First-principles data

At the r2SCAN on HSE06 geometries level, Cr on Ge's site in rutile GeO2 in P42/mnm (charge +1, spin 1/2, about D2h symmetry, nucleus: O with 3 Ge at 1.87 to 1.92 Å, 3.34 Å from the atom with the most spin, mean of 4 alike) shows a ¹⁷O quadrupolar coupling constant C$_{Q}$ of 7.78 MHz and a ∫(ρ↑ − ρ↓) dV over the atom's Voronoi cell of -0.003 electrons.